First-principles data

According to r2SCAN+D3(BJ), 3R-TaSe<sub>2</sub> has a length of lattice vector a of 3.450 Å, a c of 19.30 Å, a D<sub>calc</sub> of 8.489 g/cc, a nearest-neighbor distance averaged over all atoms of 2.593 Å and an average distance between Ta and its 6 nearest neighbours of 2.593 Å. Experimentally, it has a = 3.437 Å (3R) and a density of 8.6 g/cm³ (3R). At the PBEsol level, the point defect K<sub>Cs</sub> in cesium calcium indium bromide (CsCaInBr<sub>6</sub>) in P312, #149 (1/6 substitution) shows a substitution energy of 0.34 eV. At the HSE06 level, intermetallic FeCo<sub>2</sub>Ni<sub>5</sub> in Cmmm, #65 shows a computed bandgap energy of 0.00 eV. According to HSE06, the (100) surface of ZrMnPt2 in I4/mmm (6.0 Å film) has an electronic density of states near the Fermi level (within about 0.2 eV) of 0.516 states/eV per atom, a spin polarization ratio near the Fermi energy of -9.60 % and a maximum spin magnetic moment on a single atom of 4.722 μ_B. At the r2SCAN level, the point defect V<sub>Cl</sub><sup>0</sup> (6-fold site) in cesium cadmium chloride (Cs<sub>3</sub>CdCl<sub>5</sub>) in I4/mcm, #140 (periodic cell with 36 atoms) shows a total magnetic moment per cell of 1 μ_B and a maximum spin magnetic moment on a single atom of 0.233 μ_B. According to HSE06, the point defect Ca<sub>i</sub><sup>0</sup> in intermetallic CaPt<sub>3</sub>Cu<sub>2</sub> in P6/mmm, #191 (periodic cell with 36 atoms) has an electronic density of states near the Fermi level (within about 0.4 eV) of 0.282 states/eV per atom. According to r2SCAN, the point defect V<sub>P</sub><sup>0</sup> in rubidium sodium copper phosphide (RbNa<sub>2</sub>Cu<sub>3</sub>P<sub>2</sub>) in R-3m, #166 (pure-element reservoirs, 32-atom supercell) has a formation energy E<sub>f</sub> of 3.36 eV. At the HSE06 level, the (100) surface of MgMnPd6 in I4mm (5.8 Å film) (remark: doubtful: it includes the strain energy of another functional's geometry) shows a surface energy per unit area of 1.45 J m-2.